Calculated properties

| Crystal | Space group | Theory | Minimum first-shell distance around Te [angstrom] | Largest Te–ligand distance in the first coordination shell [angstrom] |
|---|---|---|---|---|
| ordered In₀.₆₂₅Ga₀.₃₇₅Te | Pm | GGA-PBEsol | 2.702 | 3.409 |